Simulation summary

crystal, symmetry, system, functional, remark, density of states within about 0.2 eV of the Fermi level [states/eV per atom]
Cu₄PdPt₅, P4/mmm, "(101) surface, 10.8 Å thin film", HISS, doubtful, 0.489